formula; symmetry; system; theory; remark; result
RbNaS; P4/nmm; Pb_Na, 1-in-8 replacement; DFT (PBEsol); -; substitution energy 2.77 eV
ordered Sn0.125Ge0.75Si0.125; Cm; -; optB86b-vdW; -; density of states within about 0.4 eV of the Fermi level 0.073 states/eV per atom
Sn2PtS6; C2/m; 2D form, number of layers: 1; HSE12s; -; ionization energy 7.10 eV
Ti2RhSi2; P4/mbm; -; r²SCAN+SOC; -; formation energy -0.94 eV/atom
silicon diphosphide (SiP2); -; Ge_P (site 2 of 4) in a sheet, 1-in-32 replacement; HISS; doubtful; calculated widest gap near the Fermi level 1.334 eV
ScCuZrSe4; Imma; -; DFT-LDA; -; calculated gap between filled and empty levels 0.000 eV
NaO; P63/mmc; (11-20) surface, 3.7 Å film; r2SCAN meta-GGA; doubtful: two programs disagree under PBEsol; electron affinity 0.79 eV
ordered WTe0.75Se2.25; P1; -; r²SCAN+rVV10; -; mean distance from Se to its 2 nearest neighbours 2.593 Å
CoRu3Ni3; Imm2; -; DFT (PBEsol); -; formation energy 0.13 eV/atom
TaPd3; Pmmn; -; rMS-RPBEl; -; calculated band gap 0.00 eV
chalcopyrite silver gallium ditelluride; -; Cr_Ag, 1-in-8 replacement; DFT (PBEsol); -; "net spin moment of the cell 4.949 μB; largest spin moment on one atom 3.575 μB"
SnNb2MoS8; P3m1; Vac_S^0 (site 7 of 8), relative to the pure elements, supercell of 36 atoms; DFT (PBEsol); doubtful: it includes the strain energy of another functional's geometry; formation energy 3.30 eV
Na2H6PtO6; P-3; sheet, 1 layer; HISS+SOC; -; calculated band gap 5.69 eV
Fe2CoPd; P4/mmm; -; DFT (PBEsol); -; "lattice constant a 2.714 Å; lattice constant c 19.75 Å"
K2NaRhF6; Fm-3m; -; HISS; -; calculated smallest direct gap 5.917 eV
MgCd3S3Te; Cm; Sb_Te (next to 3 Cd and 1 Mg), 1-in-4 replacement; HSE06 hybrid DFT; doubtful: a missing or small moment may come from starting with too little spin, or none; "calculated widest gap near the Fermi level 0.527 eV; calculated gap between filled and empty levels 0.000 eV; net spin moment of the cell 0.000 μB; largest spin moment on one atom 0.000 μB"
NiAuSnBi(11-20); P3m1; film 4.2 angstroms in thickness; HSE06 hybrid DFT; doubtful: it includes the strain energy of another functional's geometry; surface energy 0.65 J/m2
Pd3AuZn; C2/c; -; SG4; doubtful: it includes the strain energy of another functional's geometry; formation energy -0.27 eV/atom
YbH2O2Cl; P21/m; Se_Cl, 1-in-4 replacement; optB88-vdW; doubtful: it includes the strain energy of another functional's geometry; substitution energy 6.01 eV
ordered AlP0.6Sb0.4; Imm2; Al_P^0 (site 2 of 2), supercell size: 50 atoms; r²SCAN+D4; doubtful: the moment doesn't fit the electron count, so bands are partly filled on this k-mesh; "net spin moment of the cell 1.25 μB; largest spin moment on one atom 0.179 μB"
ordered Ga0.5Al0.5Sb; I-42d; -; HSE12; -; "calculated widest gap near the Fermi level 1.591 eV; calculated gap between filled and empty levels 1.591 eV"
diantimony tritelluride (Sb2Te3); Fdd2; Pb_Sb, 1-in-12 replacement; DFT-LDA; -; calculated gap between filled and empty levels 0.000 eV
ilmenite-type zinc tin trioxide(11-20); -; film 8.0 angstroms in thickness; DFT (PBEsol); -; surface energy 1.19 J/m2
RbK2Cl3; Immm; -; DFT (PBEsol); -; formation energy -2.00 eV/atom